r²SCAN predicts that BeGa2O4 in P21/m, monoclinic has a modulus of elasticity in shear of 53 GPa and an E of 144 GPa.
r²SCAN gives BaCeO3 (barium cerate) in Pnma, orthorhombic a modulus of elasticity in shear of 51 GPa and an E of 133 GPa.
r²SCAN gives TbS in Fm-3m a modulus of elasticity in shear of 49 GPa and an E of 126 GPa.
r²SCAN gives Ti8C3N4 in R-3m, rhombohedral a modulus of elasticity in shear of 181 GPa and an E of 439 GPa.
r²SCAN gives KTmO2 in R-3m, rhombohedral a modulus of elasticity in shear of 60 GPa and an E of 150 GPa.
r2SCAN+rVV10 predicts that Y3Si2 in P4/mbm, tetragonal has a modulus of elasticity in shear of 58 GPa and an E of 141 GPa.
r2SCAN+rVV10 gives AlGe2Bi in I-42d, tetragonal a modulus of elasticity in shear of 31 GPa and an E of 79 GPa.
r²SCAN predicts that DyCu6O8Cl in Fm-3m has a modulus of elasticity in shear of 55 GPa and an E of 148 GPa.
r2SCAN+rVV10 predicts that half-Heusler MgNiSb has a modulus of elasticity in shear of 52 GPa and an E of 132 GPa.
r²SCAN predicts that Y3Ag3Al8 in Immm, orthorhombic has a modulus of elasticity in shear of 55 GPa and an E of 136 GPa.
r²SCAN predicts that CsCa(CO3)F in P-62m has a modulus of elasticity in shear of 28 GPa and an E of 72 GPa.
r2SCAN+rVV10 predicts that YSb3Te6 in R3m, rhombohedral has a modulus of elasticity in shear of 20 GPa and an E of 50 GPa.
r²SCAN predicts that Ba3Au8 in C2/m, monoclinic has a modulus of elasticity in shear of 17 GPa and an E of 47 GPa.
r²SCAN predicts that Na2Zn2O3 in P21/c has a modulus of elasticity in shear of 34 GPa and an E of 89 GPa.
GGA-PBEsol predicts that ordered Hf0.5Zr0.5N in R-3m, rhombohedral has a modulus of elasticity in shear of 164 GPa and an E of 411 GPa.
r²SCAN gives rocksalt yttrium monoxide a modulus of elasticity in shear of 90 GPa and an E of 226 GPa.
r²SCAN gives MgSbO3 in R3 a modulus of elasticity in shear of 65 GPa and an E of 166 GPa.
r²SCAN gives Gd2AsO5 in P4/n, tetragonal a modulus of elasticity in shear of 76 GPa and an E of 194 GPa.
r2SCAN+rVV10 predicts that Ca7Bi3O2 in I4/mmm, tetragonal has a modulus of elasticity in shear of 27 GPa and an E of 68 GPa.
GGA-PBEsol predicts that W2C in Pbcn has a modulus of elasticity in shear of 180 GPa and an E of 462 GPa. Experiment gives W2C (hexagonal) a Young's modulus of 417 GPa.
r2SCAN+rVV10 gives CaGa2I6 in R3, rhombohedral a modulus of elasticity in shear of 7 GPa and an E of 17 GPa.
r2SCAN+U gives NiAlTeO6 in Pc, monoclinic a modulus of elasticity in shear of 104 GPa and an E of 266 GPa.
r2SCAN+rVV10 predicts that SrZnOSe in P63mc, hexagonal has a modulus of elasticity in shear of 32 GPa and an E of 82 GPa.
r²SCAN predicts that V7Pd in I4/mmm, tetragonal has a modulus of elasticity in shear of 66 GPa and an E of 179 GPa.